First-principles data

Within DFT (PBEsol), Ba2CuZnSn2 (space group P-6m2) is found to have an elastic constant C33 of 57.77 GPa, an elastic constant C44 of 24.01 GPa, a Drude plasma energy (mean over directions) of 3.021 eV, a Drude plasma energy (in the basal plane) of 3.687 eV, a resistivity times mean free path, ρλ (mean over directions) of 34.26 10⁻¹⁶ Ω m² and a resistivity times mean free path, ρλ (in the basal plane) of 23.08 10⁻¹⁶ Ω m².
Within DFT (PBEsol), Hf₂WC₃ (space group P3̄m1, no. 164) is found to have an elastic constant C33 of 539.3 GPa, an elastic constant C44 of 238.3 GPa, a Drude plasma energy (mean over directions) of 3.757 eV, a Drude plasma energy (in the basal plane) of 3.709 eV, a Drude plasma energy (along c) of 3.851 eV and a resistivity times mean free path, ρλ (mean over directions) of 18.54 10⁻¹⁶ Ω m².
Within DFT (PBEsol), ZrNb₂AlC₂ (space group P6₃/mmc, no. 194) is found to have an elastic constant C33 of 322.2 GPa, an elastic constant C44 of 154.9 GPa, a Poisson's ratio (Hill average) of 0.225, a longitudinal speed of sound in a polycrystal of 7.518 km/s, a transverse speed of sound in a polycrystal of 4.479 km/s and an elastic Debye temperature of 614.9 K.
Within DFT (PBEsol), AgCu₅ (space group P4/mmm, no. 123) is found to have an elastic constant C33 of 172.6 GPa, an elastic constant C44 of 82.59 GPa, a Drude plasma energy (mean over directions) of 8.484 eV, a Drude plasma energy (in the basal plane) of 8.459 eV, a Drude plasma energy (along c) of 8.532 eV and a resistivity times mean free path, ρλ (mean over directions) of 7.425 10⁻¹⁶ Ω m².
LiCaYF₆ (space group P3, no. 143) was studied in hybrid DFT (HSE06), where its elastic constant C33 equals 161.1 GPa, its elastic constant C44 equals 54.36 GPa, its Poisson's ratio (Hill average) equals 0.290, its longitudinal speed of sound in a polycrystal equals 5.776 km/s, its transverse speed of sound in a polycrystal equals 3.144 km/s and its elastic Debye temperature equals 461.8 K.
Within DFT (PBEsol), TiNbAgAl₅ (space group P4/mmm, no. 123) is found to have an elastic constant C33 of 196.5 GPa, an elastic constant C44 of 61.88 GPa, a Poisson's ratio (Hill average) of 0.272, a longitudinal speed of sound in a polycrystal of 6.464 km/s, a transverse speed of sound in a polycrystal of 3.618 km/s and an elastic Debye temperature of 475.2 K.
V₃ZnC₂ (space group P6₃/mmc, no. 194) was studied in DFT (PBEsol), where its elastic constant C33 equals 311.3 GPa, its elastic constant C44 equals 131.7 GPa, its Poisson's ratio (Hill average) equals 0.223, its longitudinal speed of sound in a polycrystal equals 7.843 km/s, its transverse speed of sound in a polycrystal equals 4.683 km/s and its elastic Debye temperature equals 700.4 K.
Zn2GeSiN4 (space group I-4) was studied in DFT (PBEsol), where its elastic constant C33 equals 278.1 GPa, its elastic constant C44 equals 154.8 GPa, its Poisson's ratio (Hill average) equals 0.267, its longitudinal speed of sound in a polycrystal equals 7.826 km/s, its transverse speed of sound in a polycrystal equals 4.411 km/s and its elastic Debye temperature equals 662.3 K.